r²SCAN+U gives Al1 In3 O6 in P-1, no. 2 (ISPIN = 1) a density of 6.59 g cm⁻³.
r2SCAN predicts that O2 P2 Sr5 in Cmmm, no. 65 has a density of 3.97 g cm⁻³, an energy relative to competing phases of 77 meV per atom and an energy of cohesion of 4.35 eV per atom.
r2SCAN predicts that Ba1 Ge2 Y1 in P2_1/m, no. 11 has a density of 5.69 g cm⁻³, an energy relative to competing phases of 90 meV per atom, an energy of cohesion of 4.24 eV per atom and a Fermi-level density of states of 0.59 per eV per atom.
r2SCAN predicts that Lu2 Os1 Re1 Ru8 Sn5 Ta3 in Pmm2, no. 25 has a density of 13.45 g cm⁻³, an energy relative to competing phases of 101 meV per atom, an energy of cohesion of 6.11 eV per atom and a Fermi-level density of states of 0.17 per eV per atom.